HSE06 on r²SCAN geometries run on amorphous In-Zn oxide (In:Zn = 1:1), O atom (bonded to 3 In and 1 Zn at 1.92 to 2.20 Å), defect-free, quenched sample 3 (remark: such values missed their lab check; a learned potential made the glass) finished: ¹⁷O NMR quadrupolar coupling parameter C_Q = -1.17 MHz
binary-encounter-Bethe (BEB) theory on Hartree-Fock orbitals with an ωB97M-V threshold run on gaseous WOCl, name: chlorooxotungsten (remark: not checked against measurements; Hartree-Fock's electronic state may differ from DFT's) finished: maximum total EI cross section = 8.75 Å², electron ionization (EI) cross-section peak energy = 77 eV
LC-ωPBE-D3(BJ)/SMD//B3LYP-D4 run on the aqueous cleavage of the B-O bond of [BF2(OH)-OH]⁻ by HF, 3 further explicit waters, etchant at 1 mol/L, dissociative path (remark: this method missed its lab check; rough, as its top isn't a saddle) finished: activation free energy at 25 °C (largest rise from the reactants or any earlier minimum) = 69.3 kJ mol⁻¹, log10 of the Eyring rate constant per bond (s⁻¹) at 25 °C and 1 M etchant = 0.6
rev-vdW-DF2 run on Ni(CH₂CHCH₂)(CH₂CCH₂) on Si-terminated NiSi₂(111) finished: q_ads (Bader) = -1.24 e, work function shift on adsorption at 1 adsorbate per 1.15 nm² = -0.59 eV, upper end of the adsorbate's harmonic vibrational spectrum = 3115 cm^-1
r²SCAN+rVV10 run on polar orthorhombic (Pca21) ZrO2 with Be on 3.12% of the cation sites and compensating vacancies on 1.56% of the O sites, (111) film at -2% biaxial strain, one quasi-random Zr31BeO63 cell, single domain, axis 1 the long one and 3 along the polarization as counted from fluorite (remark: not checked against measurements) finished: elastic stiffness C11 = 390 GPa, elastic stiffness C22 = 376 GPa, elastic stiffness C33 = 337 GPa, elastic stiffness C23 = 123 GPa, elastic stiffness C13 = 127 GPa, elastic stiffness C12 = 168 GPa
r²SCAN+rVV10 run on polar Pca2₁ phase of Hf₀.₅Zr₀.₅O₂ with 6.25 cat.% Sc and compensating vacancies on 1.56% of O sites, in-plane lattice fixed to the polar phase's (001) plane at +2% biaxial strain, most stable orientation of this phase, one Hf₁₅Zr₁₅Sc₂O₆₃ special quasirandom structure finished: effective coordination number of oxygen = 3.4, d_mean(O), bond length = 2.143 Å
r²SCAN + SOC + Boltzmann transport with a constant mean free path run on Re1 Si1 Ti1 (space group No. 189), r²SCAN geometry (remark: not checked against measurements) finished: transverse ordinary magnetoresistance Δρ/ρ0 (three-axis mean, B × mean free path = 100 T·nm) = 1.5 %, transverse ordinary magnetoresistance Δρ/ρ0 (three-axis mean, B × mean free path = 1000 T·nm) = 41 %, longitudinal orbital magnetoresistance Δρ/ρ at Bℓ = 100 T nm, averaged over three axes = 0.85 %, longitudinal orbital magnetoresistance Δρ/ρ at Bℓ = 1000 T nm, averaged over three axes = 16 %
DFT (r2SCAN) run on Al2 Cu1 (space group No. 140), vacancy-mediated Pd diffusion, replacing aluminum, paired with a vacancy on the Al sublattice, rich limits from elemental solids or vacancy formation energy falling to zero, secondary compounds ignored (remark: this method missed its lab check; diffusion in real samples may be far faster) finished: diffusion activation energy at the equilibrium vacancy concentration under Cu-rich conditions = 1.79 eV, diffusion activation energy at the equilibrium vacancy concentration under Al-rich conditions = 2.03 eV
DFT (r2SCAN) run on interstitial hydrogen in amorphous indium gallium oxide (In:Ga = 3:1) (remark: a learned potential made the glass; the activation energy is too high, to judge by measurements) finished: sample-to-sample standard deviation of the long-range migration barrier out of the deepest site, charge state +1 = 0.19 eV
CCSD(T)//ωB97X-D3(BJ) run on the gas-phase dissociative electron attachment e⁻ + TiCpBr → TiBr⁻ + Cp (remark: not checked against measurements) finished: 0 K thermochemical threshold energy = 3.56 eV
PBEsol ΔSCF on r²SCAN+rVV10 geometries run on amorphous Si₃N₄ with areal densities of 4.3 × 10¹⁴ NH₂/cm² and 4.3 × 10¹⁴ NH/cm², O atom (in O2; bonded to O, and to N of the surface) of reacted O2 (split into O (on N) and O (on Si)), adsorbed at an areal density of 0.86/nm² (remark: not checked against measurements; one small patch, and a learned potential made the glass; the surface is metastable, as it has a lower form; other products may be lower; less sure, as electrons probably drifted into a level that the hole pulls down) finished: O 1s CLS relative to O coordinated to 2 H in an isolated H₂O molecule = -2.81 eV
LAK on r²SCAN geometries run on amorphous 3:2:1 indium-gallium-zinc oxide, O atom (bonded to 1 In, 1 Ga and 2 Zn at 1.85 to 2.39 Å), quenched, defect-free, sample ID 1 (remark: such values missed their lab check; a learned potential made the glass) finished: ¹⁷O NMR quadrupolar coupling parameter C_Q = -2.41 MHz
optB88-vdW//rev-vdW-DF2 run on CoH(PF₃)₄ on Co/Si-terminated CoSi(100) with 12.8 preadsorbed Si atoms per nm², slab cell with a surface area of 1.56 nm² (remark: the same calculation in rev-vdW-DF2 missed its lab check on clean surfaces) finished: ΔE_ads (negative for stable adsorption) = -0.91 eV, adsorption energy relative to that on the clean surface (positive = destabilized) = 0.04 eV
PBEsol + Boltzmann transport with a constant mean free path run on Al1 Li2 Rh1 (space group No. 216), r²SCAN geometry (remark: not checked against measurements) finished: transverse ordinary magnetoresistance Δρ/ρ0 (three-axis mean, B × mean free path = 100 T·nm) = 0.66 %, transverse ordinary magnetoresistance Δρ/ρ0 (three-axis mean, B × mean free path = 1000 T·nm) = 22 %, longitudinal orbital magnetoresistance Δρ/ρ at Bℓ = 100 T nm, averaged over three axes = 0.22 %, longitudinal orbital magnetoresistance Δρ/ρ at Bℓ = 1000 T nm, averaged over three axes = 5.2 %
r²SCAN + Boltzmann transport with a constant relaxation time run on Ru3Sn7 (space group Im-3m), r2SCAN structure (remark: this method missed its lab check on Hall coefficients for a constant mean free path) finished: weak-field ordinary Hall coefficient at 295 K = 9.37 ×10⁻¹⁰ m³/C
ωB97M-V//ωB97X-D3(BJ) run on the gas-phase dissociation Cu(C2H4)⁺ → Cu⁺ + C2H4 (remark: not checked against measurements) finished: energy of dissociation at 0 K = 2.11 eV